{"formula": "cubic nickel monoaluminide (NiAl)", "sg": "Pm-3m", "case": "in shear on (110) along [1-11], other stresses relaxed", "xc": "DFT-r2SCAN", "small-strain shear modulus [GPa]": 55}
{"formula": "Ru(0001) slab carrying a complete H adlayer in the fcc hollows", "case": "reaction HfCl4 → HfCl3* + Cl*, 1.01 nm² cell", "xc": "rev-vdW-DF2//r²SCAN+rVV10", "remark": "not checked against measurements", "adsorbed-product state energy with respect to the isolated reactants (with annealing of the surface) [eV]": -0.02}